Calculated properties

We ran rev-vdW-DF2 on gaseous Mn(SiCl3)(CO)5 (from the crystal with space group P21/c, 8 formula units per primitive cell) and found that its magnitude of the molecular dipole is 2.65 D, its mean Mn–C bond distance is 1.839 Å and its mean Mn–Si bond distance is 2.404 Å.

When the F + Ir system (two neutral atoms in free space) (positive sign corresponds to δ+ on Ir, lowest electronic state obtained) is calculated with scalar-relativistic r2SCAN, the μ at 0.5 Å separation is -4.04 D, the μ at 0.6 Å separation is -2.57 D, the μ at 0.7 Å separation is -2.22 D, the μ at 0.8 Å separation is -2.60 D, the μ at 0.9 Å separation is -3.33 D and the μ at 1 Å separation is -3.55 D.